DFT-HSE06 run on Bi3Sr6O (Cmc21, orthorhombic) finished: bandgap calculated with spin–orbit coupling (SOC) = 0.00 eV
r²SCAN+U shifted to the HSE06 gap run on RhNiTeO6 (P42nm, tetragonal) finished: calculated blueshift of the absorption onset from the bandgap = 0.07 eV, E_onset (direct absorption, α = 10/μm) = 1.59 eV, linear absorption coefficient (direct transitions, 589 nm) = 11 per μm, ideal PCE at 0.5 μm absorber thickness (direct transitions only) = 29.0 %